First-principles data

| crystal | case | method | remark | energy of the transition state with respect to the infinitely separated reactants [eV] | ΔE‡_rev (adsorbed products → TS) [eV] |
|---|---|---|---|---|---|
| (101)-oriented α-cristobalite SiO2 with 4.9 single surface silanol groups per square nanometer | etch step (*O)3SiF + HCl(g) + H2O(g) → (*O)2SiClF + *OH + H2O(g) (HCl breaking the Si-O back bond, with H2O as the proton's relay), 1.63 nm² cell | HSE06-D3(BJ)//r²SCAN+rVV10 | r2SCAN+rVV10 missed its lab check on barriers | 0.57 | 0.30 |